Simulation summary

| compound | system | functional | remark | log10 of the net rate per site in s⁻¹ at 150 °C, ignoring competing reactions | log10 of the net rate per site in s⁻¹ at 250 °C, ignoring competing reactions | log10 of the net rate per site in s⁻¹ at 350 °C, ignoring competing reactions |
|---|---|---|---|---|---|---|
| a-SiO2 (4.1 OH/nm²) | reaction O-H* + RuCp2 → O-Ru(C5H5)* + CpH (RuCp2 = bis(cyclopentadienyl)ruthenium) at a full inhibitor layer of (dimethylamino)trimethylsilane (bound by SiMe3(NMe2) + H* → SiC3H9* + C2H7N; 2.8 per nm²), less one molecule per cell,, A = 1.45 nm², P = 10 Pa | transition-state theory on optB88-vdW//r²SCAN+rVV10 | not checked against measurements; one patch of a glass that a learned potential made; the slab has a lower form; with estimated vibrations | -16.6 | -13.3 | -11.2 |